First-principles data

Task: estimate the PET-OMAD-S+D3(BJ) (machine-learned potential) result for Ga5In3Te2Se2S4 (P3m1, No. 156) (remark: doubtful: the cell and its end members may not have kept one structure).
Answer: enthalpy of mixing ΔH_mix from the P3m1 end members In4TeSeS2 and Ga4TeSeS2 27.31 meV/atom

Q: What does PBE+D3(BJ) give for AlGaAsSb (Pmm2, No. 25)?
A: The shear modulus (VRH average) is 34.33 GPa and the VRH-averaged elastic modulus E is 86.44 GPa.